First-principles data

formula	case	functional	enthalpy relative to the I-43d structure [meV/atom]
β-silicon nitride	4 GPa, relaxed from P63/m	GFN1-xTB (tight binding)	-83.63